We ran CCSD(T)//ωB97X-D3(BJ) on the gas-phase reaction TaBr4Cl + HCl → TaBr3Cl2 + HBr (remark: the same calculation in ωB97M-V missed its lab check on transition metals' reaction enthalpies) and found that its enthalpy change from reactants to products at 298 K is -0.7 kJ mol⁻¹.
We ran ωB97M-V//ωB97X-D3(BJ) on the vapor-phase conversion of HfI4 to Hf((CH3)3CNH)I3 by protonolysis with (CH3)3CNH2 (byproduct HI) (remark: this method missed its lab check on transition metals' reaction enthalpies) and found that its enthalpy change from reactants to products at 298 K is 36.9 kJ mol⁻¹, its Gibbs free energy of reaction at 100 °C and 1 bar is 38.3 kJ mol⁻¹, its Gibbs free energy of reaction at 200 °C and 1 bar is 39.0 kJ mol⁻¹, its Gibbs free energy of reaction at 300 °C and 1 bar is 39.7 kJ mol⁻¹ and its Gibbs free energy of reaction at 400 °C and 1 bar is 40.3 kJ mol⁻¹.
We ran PBE0-D3(BJ)//ωB97X-D3(BJ) on the gas-phase reaction Zn(C2H5)(OH) + H2O → Zn(OH)2 + C2H6 and found that its enthalpy change from reactants to products at 298 K is -47.2 kJ mol⁻¹.
When the gas-phase ligand exchange Ti(CH3)2Cp2 + AlH3 → TiH(CH3)2Cp + AlH2Cp is calculated with ωB97M-V//ωB97X-D3(BJ) (remark: not checked against measurements), the enthalpy change from reactants to products at 298 K is 84.2 kJ mol⁻¹, the Gibbs free energy of reaction at 100 °C and 1 bar is 55.9 kJ mol⁻¹, the Gibbs free energy of reaction at 200 °C and 1 bar is 48.6 kJ mol⁻¹, the Gibbs free energy of reaction at 300 °C and 1 bar is 41.3 kJ mol⁻¹ and the Gibbs free energy of reaction at 400 °C and 1 bar is 34.0 kJ mol⁻¹.
When the gas-phase ligand exchange NiCp(NO) + AlCl3 → NiCl(NO) + AlCpCl2 is calculated with PBE0-D3(BJ)//ωB97X-D3(BJ) (remark: not checked against measurements; spin-contaminated), the enthalpy change from reactants to products at 298 K is 83.0 kJ mol⁻¹.
When the vapor-phase conversion of PtF6 to Pt(CH3N(CH3)NH)F5 by protonolysis with (CH3)2NNH2 (byproduct HF) is calculated with CCSD(T)//ωB97X-D3(BJ) (remark: the same calculation in ωB97M-V missed its lab check on transition metals' reaction enthalpies; strong spin-orbit coupling is left out), the enthalpy change from reactants to products at 298 K is -468.1 kJ mol⁻¹.
When the gas-phase protolysis SiCl(CH3)2(N(CH3)2) + HCl → SiCl2(CH3)(N(CH3)2) + CH4 is calculated with PBE0-D3(BJ)//ωB97X-D3(BJ), the enthalpy change from reactants to products at 298 K is -97.0 kJ mol⁻¹.
When the gas-phase ligand-exchange reaction WH2F4 + SiH4 → WH3F3 + SiH3F is calculated with PW6B95-D3(BJ)//ωB97X-D3(BJ) (remark: not checked against measurements), the enthalpy change from reactants to products at 298 K is -34.6 kJ mol⁻¹.
We ran PW6B95-D3(BJ)//ωB97X-D3(BJ) on the gas-phase abstraction SiH(CH3)3 + F → SiH(CH2)(CH3)2 + HF and found that its enthalpy change from reactants to products at 298 K is -136.9 kJ mol⁻¹.
When the gas-phase reaction WCl4F + HF → WCl3F2 + HCl is calculated with PW6B95-D3(BJ)//ωB97X-D3(BJ) (remark: the same calculation in ωB97M-V missed its lab check on transition metals' reaction enthalpies; strong spin-orbit coupling is left out), the enthalpy change from reactants to products at 298 K is -11.0 kJ mol⁻¹.
We ran PW6B95-D3(BJ)//ωB97X-D3(BJ) on the gas-phase protolysis Ta((CH3)3CN)(N(CH3)2)3 + CH3CH(CH3)OH → Ta(CH3CH(CH3)O)((CH3)3CN)(N(CH3)2)2 + HN(CH3)2 (remark: the same calculation in ωB97M-V missed its lab check on transition metals' reaction enthalpies) and found that its enthalpy change from reactants to products at 298 K is -64.4 kJ mol⁻¹.
When the gas-phase ligand exchange PtH(MeCp)(CH3)2 + SiH4 → PtH2(MeCp)(CH3) + SiH3CH3 is calculated with r²SCAN-D4//ωB97X-D3(BJ) (remark: not checked against measurements), the enthalpy change from reactants to products at 298 K is -61.4 kJ mol⁻¹.
When the gas-phase ligand-exchange reaction SnH3(CH3) + AlH3 → SnH4 + AlH2(CH3) is calculated with PW6B95-D3(BJ)//ωB97X-D3(BJ) (remark: not checked against measurements), the enthalpy change from reactants to products at 298 K is -22.8 kJ mol⁻¹.
We ran PBE0-D3(BJ)//ωB97X-D3(BJ) on the gas-phase reaction Pt(CH2CHCH2)2 + HI → Pt(CH2CHCH2)I + CH3CHCH2 (remark: the same calculation in ωB97M-V missed its lab check on transition metals' reaction enthalpies) and found that its enthalpy change from reactants to products at 298 K is -53.0 kJ mol⁻¹.
When the gas-phase abstraction TaH3Cp2 + CH3 → TaH2Cp2 + CH4 is calculated with PW6B95-D3(BJ)//ωB97X-D3(BJ) (remark: the same calculation in ωB97M-V missed its lab check on transition metals' reaction enthalpies; strong spin-orbit coupling is left out), the enthalpy change from reactants to products at 298 K is -176.1 kJ mol⁻¹.
We ran ωB97M-V//ωB97X-D3(BJ) on the gas-phase ligand-exchange reaction GeH2(CH3)2 + Al(CH3)3 → GeH(CH3)3 + AlH(CH3)2 (remark: not checked against measurements) and found that its enthalpy change from reactants to products at 298 K is 12.4 kJ mol⁻¹, its Gibbs free energy of reaction at 100 °C and 1 bar is 12.2 kJ mol⁻¹, its Gibbs free energy of reaction at 200 °C and 1 bar is 11.8 kJ mol⁻¹, its Gibbs free energy of reaction at 300 °C and 1 bar is 11.3 kJ mol⁻¹ and its Gibbs free energy of reaction at 400 °C and 1 bar is 10.8 kJ mol⁻¹.
When the gas-phase protolysis Pt(CH3)CpI2 + HI → PtCpI3 + CH4 is calculated with r²SCAN-D4//ωB97X-D3(BJ) (remark: the same calculation in ωB97M-V missed its lab check on transition metals' reaction enthalpies), the enthalpy change from reactants to products at 298 K is -77.9 kJ mol⁻¹.
We ran PBE0-D3(BJ)//ωB97X-D3(BJ) on the gas-phase ligand-exchange reaction PtH2F4 + BH3 → PtH3F3 + BH2F (remark: not checked against measurements; a species has a lower, rearranged form; strong spin-orbit coupling is left out) and found that its enthalpy change from reactants to products at 298 K is 73.1 kJ mol⁻¹.
When the gas-phase protolysis Sc(OH)2Br + H2O → Sc(OH)3 + HBr is calculated with r²SCAN-D4//ωB97X-D3(BJ) (remark: the same calculation in ωB97M-V missed its lab check on transition metals' reaction enthalpies; a structure keeps a stray imaginary mode), the enthalpy change from reactants to products at 298 K is 53.5 kJ mol⁻¹.
We ran CCSD(T)//ωB97X-D3(BJ) on the gas-phase protolysis VCl4 + CH3OH → V(CH3O)Cl3 + HCl (remark: the same calculation in ωB97M-V missed its lab check on transition metals' reaction enthalpies) and found that its enthalpy change from reactants to products at 298 K is -24.5 kJ mol⁻¹.
We ran PW6B95-D3(BJ)//ωB97X-D3(BJ) on the gas-phase ligand-exchange reaction InF3 + Ga(CH3)3 → In(CH3)F2 + Ga(CH3)2F (remark: not checked against measurements) and found that its enthalpy change from reactants to products at 298 K is -102.2 kJ mol⁻¹.
When the gas-phase ligand exchange Ti(CH3)Cl3 + SiH3N(CH3)2 → Ti(N(CH3)2)Cl3 + SiH3CH3 is calculated with ωB97M-V//ωB97X-D3(BJ) (remark: not checked against measurements), the enthalpy change from reactants to products at 298 K is -72.1 kJ mol⁻¹, the Gibbs free energy of reaction at 100 °C and 1 bar is -67.1 kJ mol⁻¹, the Gibbs free energy of reaction at 200 °C and 1 bar is -65.2 kJ mol⁻¹, the Gibbs free energy of reaction at 300 °C and 1 bar is -63.2 kJ mol⁻¹ and the Gibbs free energy of reaction at 400 °C and 1 bar is -61.1 kJ mol⁻¹.
We ran PBE0-D3(BJ)//ωB97X-D3(BJ) on the gas-phase oxidative addition Ir(MeCp) + SiHCl3 → IrH(SiCl3)(MeCp) (remark: the same calculation in ωB97M-V missed its lab check on transition metals' reaction enthalpies; strong spin-orbit coupling is left out; an atom bridges the metal and another atom in the product) and found that its enthalpy change from reactants to products at 298 K is -366.2 kJ mol⁻¹.
We ran r²SCAN-D4//ωB97X-D3(BJ) on the gas-phase ligand exchange Ir(acac)(cod) + SiH3N(CH3)2 → Ir(N(CH3)2)(cod) + SiH3OC(CH3)(CHC(CH3)(O)) (acac: acetylacetonate, cod: 1,5-cyclooctadiene) (remark: not checked against measurements) and found that its enthalpy change from reactants to products at 298 K is 168.5 kJ mol⁻¹.
When the gas-phase ligand-exchange reaction WH(O)F3 + AlH3 → WH2(O)F2 + AlH2F is calculated with r²SCAN-D4//ωB97X-D3(BJ) (remark: not checked against measurements), the enthalpy change from reactants to products at 298 K is -58.7 kJ mol⁻¹.
We ran r²SCAN-D4//ωB97X-D3(BJ) on the gas-phase reaction ReF6 + HCOOH → Re(HCOO)F5 + HF (remark: the same calculation in ωB97M-V missed its lab check on transition metals' reaction enthalpies; strong spin-orbit coupling is left out) and found that its enthalpy change from reactants to products at 298 K is 24.6 kJ mol⁻¹.
We ran CCSD(T)//ωB97X-D3(BJ) on the gas-phase oxidative addition Pt(CH3)2(CO) + CH3OH → PtH(CH3O)(CH3)2(CO) (remark: the same calculation in ωB97M-V missed its lab check on transition metals' reaction enthalpies; a species has a lower, rearranged form; the path may end in a higher isomer of the product) and found that its enthalpy change from reactants to products at 298 K is 34.3 kJ mol⁻¹.
When the gas-phase ligand exchange Pt(CH3)3Cp + GeH4 → PtH(CH3)2Cp + GeH3CH3 is calculated with PW6B95-D3(BJ)//ωB97X-D3(BJ) (remark: not checked against measurements), the enthalpy change from reactants to products at 298 K is -40.0 kJ mol⁻¹.
We ran PBE0-D3(BJ)//ωB97X-D3(BJ) on the gas-phase reaction Nb(CH3O)5 + HCOOH → Nb(CH3O)4(HCOO) + CH3OH (remark: the same calculation in ωB97M-V missed its lab check on transition metals' reaction enthalpies) and found that its enthalpy change from reactants to products at 298 K is -41.5 kJ mol⁻¹.
When the gas-phase ligand-exchange reaction WO2Cl2 + Ga(CH3)3 → WO2(CH3)Cl + Ga(CH3)2Cl is calculated with ωB97M-V//ωB97X-D3(BJ) (remark: not checked against measurements), the enthalpy change from reactants to products at 298 K is -35.1 kJ mol⁻¹, the Gibbs free energy of reaction at 100 °C and 1 bar is -38.4 kJ mol⁻¹, the Gibbs free energy of reaction at 200 °C and 1 bar is -39.6 kJ mol⁻¹, the Gibbs free energy of reaction at 300 °C and 1 bar is -41.0 kJ mol⁻¹ and the Gibbs free energy of reaction at 400 °C and 1 bar is -42.4 kJ mol⁻¹.
We ran PW6B95-D3(BJ)//ωB97X-D3(BJ) on the gas-phase reaction TaBr3F2 + HF → TaBr2F3 + HBr (remark: the same calculation in ωB97M-V missed its lab check on transition metals' reaction enthalpies) and found that its enthalpy change from reactants to products at 298 K is -25.5 kJ mol⁻¹.
When the insertion Pt(CH3)2(CO)2(g) + SiF2(g) → Pt(SiF2CH3)(CH3)(CO)2(g) is calculated with ωB97M-V//ωB97X-D3(BJ) (remark: this method missed its lab check on transition metals' reaction enthalpies), the enthalpy change from reactants to products at 298 K is -235.0 kJ mol⁻¹, the Gibbs free energy of reaction at 100 °C and 1 bar is -170.9 kJ mol⁻¹, the Gibbs free energy of reaction at 200 °C and 1 bar is -153.5 kJ mol⁻¹, the Gibbs free energy of reaction at 300 °C and 1 bar is -136.2 kJ mol⁻¹ and the Gibbs free energy of reaction at 400 °C and 1 bar is -119.1 kJ mol⁻¹.